Ba4InO8Ta (Cmmm, orthorhombic)
functional: r2SCAN meta-GGA
modulus of the tantalum nuclear quadrupole coupling e²Qq/h: 266 MHz
position of the highest-frequency peak in the tantalum NQR spectrum: 55.2 MHz

CHKN4O (P21/c)
functional: r²SCAN+rVV10
modulus of the hydrogen nuclear quadrupole coupling e²Qq/h: 0.146 MHz
position of the highest-frequency peak in the hydrogen NQR spectrum: 0.119 MHz

AuCu2PtTi2Zn2 (P-4m2, tetragonal)
functional: r2SCAN meta-GGA
modulus of the zinc nuclear quadrupole coupling e²Qq/h: 2.67 MHz
position of the highest-frequency peak in the zinc NQR spectrum: 0.779 MHz

Au2CaSc (P4/mmm, tetragonal)
functional: r2SCAN meta-GGA
modulus of the scandium nuclear quadrupole coupling e²Qq/h: 4.74 MHz
position of the highest-frequency peak in the scandium NQR spectrum: 1.02 MHz

Li2Rb2Se4Ti (P4_2/mcm, tetragonal)
functional: r²SCAN+rVV10
modulus of the lithium nuclear quadrupole coupling e²Qq/h: 0.051 MHz
position of the highest-frequency peak in the lithium NQR spectrum: 0.027 MHz
main component V_zz of the EFG tensor at Ti: 0.007 ×10²¹ V/m²
asymmetry parameter η of the Ti EFG tensor: 0.00
modulus of the titanium nuclear quadrupole coupling e²Qq/h: 0.039 MHz
position of the highest-frequency peak in the titanium NQR spectrum: 0.008 MHz

Sr4MnAs4 (P42/nmc)
functional: r²SCAN+rVV10
modulus of the manganese nuclear quadrupole coupling e²Qq/h: 11.7 MHz
position of the highest-frequency peak in the manganese NQR spectrum: 3.52 MHz
main component V_zz of the EFG tensor at As: 3.88 ×10²¹ V/m²
asymmetry parameter η of the As EFG tensor: 0.31
modulus of the arsenic nuclear quadrupole coupling e²Qq/h: 29.2 MHz
position of the highest-frequency peak in the arsenic NQR spectrum: 14.8 MHz

Br4CsMgRb (P2_1/m, monoclinic)
functional: r²SCAN+rVV10
modulus of the rubidium nuclear quadrupole coupling e²Qq/h: 10.1 MHz
position of the highest-frequency peak in the rubidium NQR spectrum: 5.29 MHz
main component V_zz of the EFG tensor at Mg: -0.37 ×10²¹ V/m²
asymmetry parameter η of the Mg EFG tensor: 0.98
modulus of the magnesium nuclear quadrupole coupling e²Qq/h: 1.79 MHz
position of the highest-frequency peak in the magnesium NQR spectrum: 0.476 MHz

ZnInAsSe (R3m)
functional: r²SCAN+rVV10
modulus of the indium nuclear quadrupole coupling e²Qq/h: 191 MHz
position of the highest-frequency peak in the indium NQR spectrum: 31.8 MHz
main component V_zz of the EFG tensor at As: -2.58 ×10²¹ V/m²
asymmetry parameter η of the As EFG tensor: 0.00
modulus of the arsenic nuclear quadrupole coupling e²Qq/h: 19.4 MHz
position of the highest-frequency peak in the arsenic NQR spectrum: 9.70 MHz

BiGe2Se3Y6 (C2/m, monoclinic)
functional: r²SCAN+rVV10
modulus of the bismuth nuclear quadrupole coupling e²Qq/h: 44.1 MHz
position of the highest-frequency peak in the bismuth NQR spectrum: 7.29 MHz

ZrTaGa (P4/nmm)
functional: r2SCAN meta-GGA
modulus of the tantalum nuclear quadrupole coupling e²Qq/h: 677 MHz
position of the highest-frequency peak in the tantalum NQR spectrum: 145 MHz
main component V_zz of the EFG tensor at Ga: -3.30 ×10²¹ V/m²
asymmetry parameter η of the Ga EFG tensor: 0.00
modulus of the gallium nuclear quadrupole coupling e²Qq/h: 13.7 MHz
position of the highest-frequency peak in the gallium NQR spectrum: 6.83 MHz

Cs5IS2 (I4/mcm, tetragonal)
functional: r²SCAN+rVV10
modulus of the iodine nuclear quadrupole coupling e²Qq/h: 75.7 MHz
position of the highest-frequency peak in the iodine NQR spectrum: 22.7 MHz

ordered Hf0.5Ti0.5S3 (Pm, monoclinic)
functional: r²SCAN+rVV10
modulus of the titanium nuclear quadrupole coupling e²Qq/h: 4.26 MHz
position of the highest-frequency peak in the titanium NQR spectrum: 0.841 MHz

CsLaMnTe3 (Cmcm, orthorhombic)
functional: r²SCAN+rVV10
modulus of the lanthanum nuclear quadrupole coupling e²Qq/h: 21.1 MHz
position of the highest-frequency peak in the lanthanum NQR spectrum: 4.52 MHz
main component V_zz of the EFG tensor at Mn: -2.85 ×10²¹ V/m²
asymmetry parameter η of the Mn EFG tensor: 0.10
modulus of the manganese nuclear quadrupole coupling e²Qq/h: 22.8 MHz
position of the highest-frequency peak in the manganese NQR spectrum: 6.82 MHz

Ag2BaCrS4 (I222, orthorhombic)
functional: r2SCAN meta-GGA
modulus of the sulfur nuclear quadrupole coupling e²Qq/h: 10.2 MHz
position of the highest-frequency peak in the sulfur NQR spectrum: 5.15 MHz

CaO6WZr (P-31c, trigonal)
functional: r2SCAN meta-GGA
modulus of the zirconium nuclear quadrupole coupling e²Qq/h: 23.8 MHz
position of the highest-frequency peak in the zirconium NQR spectrum: 7.15 MHz
main component V_zz of the EFG tensor at W: 5.62 ×10²¹ V/m²
asymmetry parameter η of the W EFG tensor: 0.00
main component V_zz of the EFG tensor at O: 1.23 ×10²¹ V/m²
asymmetry parameter η of the O EFG tensor: 0.17

Br3HgIn3 (R-3, rhombohedral)
functional: r²SCAN+rVV10
modulus of the bromine nuclear quadrupole coupling e²Qq/h: 98.4 MHz
position of the highest-frequency peak in the bromine NQR spectrum: 52.4 MHz

CsAsTeO6 (P312)
functional: r2SCAN meta-GGA
modulus of the arsenic nuclear quadrupole coupling e²Qq/h: 7.56 MHz
position of the highest-frequency peak in the arsenic NQR spectrum: 3.78 MHz
main component V_zz of the EFG tensor at Te: 4.00 ×10²¹ V/m²
asymmetry parameter η of the Te EFG tensor: 0.00
main component V_zz of the EFG tensor at O: 11.8 ×10²¹ V/m²
asymmetry parameter η of the O EFG tensor: 0.95

As3GeNi4Sr2 (P-4m2, tetragonal)
functional: r2SCAN meta-GGA
modulus of the germanium nuclear quadrupole coupling e²Qq/h: 62.4 MHz
position of the highest-frequency peak in the germanium NQR spectrum: 10.4 MHz

AuGaIn (P4/nmm, tetragonal)
functional: r2SCAN meta-GGA
modulus of the gallium nuclear quadrupole coupling e²Qq/h: 1.14 MHz
position of the highest-frequency peak in the gallium NQR spectrum: 0.572 MHz

Nb2RuIr (P4/mmm)
functional: r2SCAN meta-GGA
modulus of the ruthenium nuclear quadrupole coupling e²Qq/h: 59.7 MHz
position of the highest-frequency peak in the ruthenium NQR spectrum: 17.9 MHz

Ca2InGe (Amm2)
functional: r2SCAN meta-GGA
modulus of the germanium nuclear quadrupole coupling e²Qq/h: 19.1 MHz
position of the highest-frequency peak in the germanium NQR spectrum: 3.08 MHz

CaAuZnAl2 (Imm2)
functional: r2SCAN meta-GGA
modulus of the zinc nuclear quadrupole coupling e²Qq/h: 2.53 MHz
position of the highest-frequency peak in the zinc NQR spectrum: 0.709 MHz

CsRb2CrF6 (P-1)
functional: r²SCAN+U
modulus of the rubidium nuclear quadrupole coupling e²Qq/h: 8.38 MHz
position of the highest-frequency peak in the rubidium NQR spectrum: 4.76 MHz
main component V_zz of the EFG tensor at Cr: 0.159 ×10²¹ V/m²
asymmetry parameter η of the Cr EFG tensor: 0.68
modulus of the chromium nuclear quadrupole coupling e²Qq/h: 0.575 MHz
position of the highest-frequency peak in the chromium NQR spectrum: 0.309 MHz

LaIr2GeAs (P4/nmm)
functional: r2SCAN meta-GGA
modulus of the germanium nuclear quadrupole coupling e²Qq/h: 19.6 MHz
position of the highest-frequency peak in the germanium NQR spectrum: 3.27 MHz
main component V_zz of the EFG tensor at As: -6.42 ×10²¹ V/m²
asymmetry parameter η of the As EFG tensor: 0.00
modulus of the arsenic nuclear quadrupole coupling e²Qq/h: 48.2 MHz
position of the highest-frequency peak in the arsenic NQR spectrum: 24.1 MHz

Cl6LiNa2Sc (R3, rhombohedral)
functional: r2SCAN meta-GGA
modulus of the scandium nuclear quadrupole coupling e²Qq/h: 0.262 MHz
position of the highest-frequency peak in the scandium NQR spectrum: 0.056 MHz

rhombohedral pyrochlore La3O14Sb3Zn2
functional: r2SCAN meta-GGA
modulus of the antimony nuclear quadrupole coupling e²Qq/h: 203 MHz
position of the highest-frequency peak in the antimony NQR spectrum: 60.8 MHz

I3LiRbTl (P2_1/m, monoclinic)
functional: r²SCAN+rVV10
modulus of the lithium nuclear quadrupole coupling e²Qq/h: 0.033 MHz
position of the highest-frequency peak in the lithium NQR spectrum: 0.019 MHz
main component V_zz of the EFG tensor at Tl: 3.82 ×10²¹ V/m²
asymmetry parameter η of the Tl EFG tensor: 0.67

Au5GaSr (I-4m2, tetragonal)
functional: r2SCAN meta-GGA
modulus of the gallium nuclear quadrupole coupling e²Qq/h: 16.9 MHz
position of the highest-frequency peak in the gallium NQR spectrum: 8.47 MHz

CaPd (Cmcm)
functional: r2SCAN meta-GGA
modulus of the palladium nuclear quadrupole coupling e²Qq/h: 79.3 MHz
position of the highest-frequency peak in the palladium NQR spectrum: 22.2 MHz

MgRu2V (P4/mmm, tetragonal)
functional: r2SCAN meta-GGA
modulus of the vanadium nuclear quadrupole coupling e²Qq/h: 1.43 MHz
position of the highest-frequency peak in the vanadium NQR spectrum: 0.307 MHz
main component V_zz of the EFG tensor at Ru: -1.80 ×10²¹ V/m²
asymmetry parameter η of the Ru EFG tensor: 0.00
modulus of the ruthenium nuclear quadrupole coupling e²Qq/h: 20.0 MHz
position of the highest-frequency peak in the ruthenium NQR spectrum: 6.01 MHz

AlAs2Nb5 (I4/mcm, tetragonal)
functional: r2SCAN meta-GGA
modulus of the arsenic nuclear quadrupole coupling e²Qq/h: 82.7 MHz
position of the highest-frequency peak in the arsenic NQR spectrum: 42.8 MHz

CuLaPd2 (R-3m, rhombohedral)
functional: r2SCAN meta-GGA
modulus of the palladium nuclear quadrupole coupling e²Qq/h: 164 MHz
position of the highest-frequency peak in the palladium NQR spectrum: 49.3 MHz
main component V_zz of the EFG tensor at Cu: 4.86 ×10²¹ V/m²
asymmetry parameter η of the Cu EFG tensor: 0.00
modulus of the copper nuclear quadrupole coupling e²Qq/h: 25.9 MHz
position of the highest-frequency peak in the copper NQR spectrum: 12.9 MHz